[PBEsol] K2MoOCl5 (space group I4mm), -3% uniaxial strain along [100], other dimensions held: magnetic moment per atom = 0.11 μB/atom
[PBEsol] MnSi2 (space group Fm-3m): magnetic moment per atom = 0.48 μB/atom
[PBE+U] Ba3Sr2V5O14 (space group P1): magnetic moment per atom = 0.29 μB/atom
[AM05] Hf4CoSe8 (space group C2/m): magnetic moment per atom = 0.13 μB/atom
[PBEsol] Sc2FeRuCo4C2 (space group I4/mmm): magnetic moment per atom = 0.19 μB/atom
[HSE06] ordered Ba0.5Sr0.5RuO3 (space group Imm2), +1.5% strain along [001], no Poisson relaxation: magnetic moment per atom = 0.40 μB/atom
[PBEsol] Fe6CoNi (space group P-6m2): magnetic moment per atom = 0.11 μB/atom
[r²SCAN] HfTa2Mn3 (space group I4/mmm), I4/mmm order with 67% unlike pairs (remark: doubtful: the cells may be in different spin or electronic states, so their differences needn't come from the stated change): magnetic moment per atom = 0.07 μB/atom
[MS2] Cs2NaVI6 (space group P-3m1), shear strain of +4.5% between the [1-100] and [0001] directions: magnetic moment per atom = 0.20 μB/atom
[GAM] ZrNbMn4 (space group F-43m), parallel (FM) spin order: magnetic moment per atom = 0.93 μB/atom
[r²SCAN] Ba2FeCuO4 (space group C2/m), at 4.5 GPa: magnetic moment per atom = 0.00 μB/atom
[PBEsol] ordered Ni3In0.5Al0.25Ga0.25 (space group I4/mmm), (001)-plane biaxial strain: -0.8%: magnetic moment per atom = 0.17 μB/atom
[LDA+SOC] CrS (space group P63/mmc) (remark: not the ground state): magnetic moment per atom = 1.02 μB/atom
[PBEsol] ScHfIrCo (space group F-43m), +2% biaxial (110) strain at constant perpendicular cell length: magnetic moment per atom = 0.23 μB/atom
[WC] rock-salt nickel monoxide, (001)-plane biaxial strain: -0.8% (remark: not the ground state): magnetic moment per atom = 0.77 μB/atom
[M08-HX] Sr2CuCrO3S (space group Pmmn), up-down-up-down spin configuration: magnetic moment per atom = 0.00 μB/atom